Computed values

formula	symmetry	system	method	remark	result
rhombohedral Ba₂CuSi	R3m, #160	-	DFT (PBEsol)	doubtful: two programs disagree under PBEsol	product of resistivity and electron mean free path, averaged over directions 23.54 10⁻¹⁶ Ω m²; ρλ perpendicular to the c-axis 21.47 10⁻¹⁶ Ω m²
CuNiGaAl	P4mm	-	DFT (PBEsol)	-	product of resistivity and electron mean free path, averaged over directions 10.34 10⁻¹⁶ Ω m²; ρλ perpendicular to the c-axis 9.528 10⁻¹⁶ Ω m²; (ρλ)_c 12.48 10⁻¹⁶ Ω m²; Poisson's ratio (Voigt–Reuss–Hill average) 0.347; polycrystalline longitudinal sound velocity 5.428 km/s; S-wave velocity of the polycrystalline material 2.628 km/s
tetragonal TiCu₃	P4/mmm, #123	-	DFT (PBEsol)	-	product of resistivity and electron mean free path, averaged over directions 7.420 10⁻¹⁶ Ω m²; ρλ perpendicular to the c-axis 6.486 10⁻¹⁶ Ω m²; (ρλ)_c 10.42 10⁻¹⁶ Ω m²; Poisson's ratio (Voigt–Reuss–Hill average) 0.362; polycrystalline longitudinal sound velocity 5.155 km/s; S-wave velocity of the polycrystalline material 2.395 km/s
Zr2GaP	R-3m	-	DFT (PBEsol)	-	product of resistivity and electron mean free path, averaged over directions 43.99 10⁻¹⁶ Ω m²; ρλ perpendicular to the c-axis 41.12 10⁻¹⁶ Ω m²; (ρλ)_c 51.13 10⁻¹⁶ Ω m²; Poisson's ratio (Voigt–Reuss–Hill average) 0.350; polycrystalline longitudinal sound velocity 5.357 km/s; S-wave velocity of the polycrystalline material 2.573 km/s
Au2NiIn	I4/mmm	on the lattice of Au2AgIn	DFT (PBEsol)	-	product of resistivity and electron mean free path, averaged over directions 8.307 10⁻¹⁶ Ω m²; ρλ perpendicular to the c-axis 8.720 10⁻¹⁶ Ω m²; (ρλ)_c 7.588 10⁻¹⁶ Ω m²
CaCu2Al	R-3m	-	DFT (PBEsol)	-	product of resistivity and electron mean free path, averaged over directions 10.18 10⁻¹⁶ Ω m²; ρλ perpendicular to the c-axis 8.127 10⁻¹⁶ Ω m²; (ρλ)_c 20.55 10⁻¹⁶ Ω m²; Poisson's ratio (Voigt–Reuss–Hill average) 0.262; polycrystalline longitudinal sound velocity 5.002 km/s; S-wave velocity of the polycrystalline material 2.843 km/s
hexagonal BaPdSb	P6̄m2, #187	-	DFT (PBEsol)	-	product of resistivity and electron mean free path, averaged over directions 17.93 10⁻¹⁶ Ω m²; ρλ perpendicular to the c-axis 13.26 10⁻¹⁶ Ω m²; (ρλ)_c 60.71 10⁻¹⁶ Ω m²; Poisson's ratio (Voigt–Reuss–Hill average) 0.342; polycrystalline longitudinal sound velocity 3.488 km/s; S-wave velocity of the polycrystalline material 1.711 km/s
rhombohedral BaSrAuGa	R3m, #160	-	DFT (PBEsol)	-	product of resistivity and electron mean free path, averaged over directions 35.50 10⁻¹⁶ Ω m²; ρλ perpendicular to the c-axis 33.41 10⁻¹⁶ Ω m²; Poisson's ratio (Voigt–Reuss–Hill average) 0.299; polycrystalline longitudinal sound velocity 2.279 km/s; S-wave velocity of the polycrystalline material 1.219 km/s; elastic Debye temperature θD 122.5 K
tetragonal YTiRu₂	P4/mmm, #123	-	DFT (PBEsol)	-	product of resistivity and electron mean free path, averaged over directions 11.10 10⁻¹⁶ Ω m²; ρλ perpendicular to the c-axis 10.64 10⁻¹⁶ Ω m²; (ρλ)_c 12.14 10⁻¹⁶ Ω m²; Poisson's ratio (Voigt–Reuss–Hill average) 0.324; polycrystalline longitudinal sound velocity 5.456 km/s; S-wave velocity of the polycrystalline material 2.783 km/s
tetragonal PdIn₂	P4/mmm, #123	-	DFT (PBEsol)	-	product of resistivity and electron mean free path, averaged over directions 10.41 10⁻¹⁶ Ω m²; ρλ perpendicular to the c-axis 10.87 10⁻¹⁶ Ω m²; (ρλ)_c 9.592 10⁻¹⁶ Ω m²; Poisson's ratio (Voigt–Reuss–Hill average) 0.368; polycrystalline longitudinal sound velocity 3.542 km/s; S-wave velocity of the polycrystalline material 1.618 km/s
WMoPt2	I4/mmm	-	DFT (PBEsol)	-	product of resistivity and electron mean free path, averaged over directions 10.34 10⁻¹⁶ Ω m²; ρλ perpendicular to the c-axis 11.05 10⁻¹⁶ Ω m²; (ρλ)_c 9.161 10⁻¹⁶ Ω m²; Poisson's ratio (Voigt–Reuss–Hill average) 0.280; polycrystalline longitudinal sound velocity 5.341 km/s; S-wave velocity of the polycrystalline material 2.951 km/s
BaZn2Si	R-3m	-	DFT (PBEsol)	-	product of resistivity and electron mean free path, averaged over directions 13.36 10⁻¹⁶ Ω m²; ρλ perpendicular to the c-axis 12.47 10⁻¹⁶ Ω m²; (ρλ)_c 15.59 10⁻¹⁶ Ω m²; Poisson's ratio (Voigt–Reuss–Hill average) 0.308; polycrystalline longitudinal sound velocity 3.761 km/s; S-wave velocity of the polycrystalline material 1.983 km/s
cubic BaSr₂Mg	Fm3̄m, #225	-	DFT (PBEsol)	-	product of resistivity and electron mean free path, averaged over directions 36.31 10⁻¹⁶ Ω m²; Poisson's ratio (Voigt–Reuss–Hill average) 0.224; polycrystalline longitudinal sound velocity 2.866 km/s; S-wave velocity of the polycrystalline material 1.710 km/s; elastic Debye temperature θD 161.6 K
tetragonal ordered Zr₀.₅Hf₀.₅Ru	P4/mmm, #123	-	DFT (PBEsol)	-	product of resistivity and electron mean free path, averaged over directions 18.46 10⁻¹⁶ Ω m²; ρλ perpendicular to the c-axis 18.61 10⁻¹⁶ Ω m²; (ρλ)_c 18.15 10⁻¹⁶ Ω m²; Poisson's ratio (Voigt–Reuss–Hill average) 0.299; polycrystalline longitudinal sound velocity 5.331 km/s; S-wave velocity of the polycrystalline material 2.854 km/s
rhombohedral Zr₂GaC	R3̄m, #166	-	DFT (PBEsol)	-	product of resistivity and electron mean free path, averaged over directions 17.05 10⁻¹⁶ Ω m²; ρλ perpendicular to the c-axis 13.32 10⁻¹⁶ Ω m²; (ρλ)_c 38.82 10⁻¹⁶ Ω m²; Poisson's ratio (Voigt–Reuss–Hill average) 0.246; polycrystalline longitudinal sound velocity 6.075 km/s; S-wave velocity of the polycrystalline material 3.526 km/s
tetragonal CaY₂Cu	P4/mmm, #123	-	DFT (PBEsol)	-	product of resistivity and electron mean free path, averaged over directions 17.72 10⁻¹⁶ Ω m²; ρλ perpendicular to the c-axis 16.79 10⁻¹⁶ Ω m²; (ρλ)_c 19.93 10⁻¹⁶ Ω m²; Poisson's ratio (Voigt–Reuss–Hill average) 0.288; polycrystalline longitudinal sound velocity 4.015 km/s; S-wave velocity of the polycrystalline material 2.191 km/s